DFT results

| Compound | Symmetry | Case | Functional | net magnetization [μB/atom] |
|---|---|---|---|---|
| Pb2FeN2 | I4/mmm | - | DFT (LDA) | 0.64 |
| Ti3VO8 | Immm | +1% uniaxial strain along [010] | DFT (PBE) | 0.08 |
| La2FeScO6 | P4/mmm | - | DFT (PBEsol) | 0.24 |
| CoAg2Al | P3m1 | spins ferromagnetic | DFT (PBEsol) | 0.29 |
| V3C2F | P-4m2 | on the lattice of Ti3C2F | DFT (r2SCAN) | 0.56 |
| Sc7V | P-6m2 | - | BLYP | 0.21 |
| ZnNi3O4 | R-3m | +2% biaxial strain in the (0001) plane | PBE0 | 0.00 |
| Zr2Fe3Ge | P6_3/mmc | - | DFT (r2SCAN) | 0.76 |